formula; space group; method; Vickers hardness (empirical estimate) [GPa]; longitudinal speed of sound in a polycrystal [km/s]; transverse speed of sound in a polycrystal [km/s]; elastic Debye temperature [K]
In2AlGa3N6; P1; GGA-PBEsol; 13.22; 6.860; 3.779; 541.6
SnSi3C4; P-43m; LDA; 22.98; 9.426; 5.771; 842.7
Al4As3P; P-43m; GGA-PBEsol; 6.192; 6.195; 3.474; 409.4
Si5Ge3; P-43m; PET-OMAD-S (machine-learned potential); 7.108; 6.326; 3.636; 436.6
In5GaAs2P4; P1; GGA-PBEsol; 4.930; 4.652; 2.550; 288.4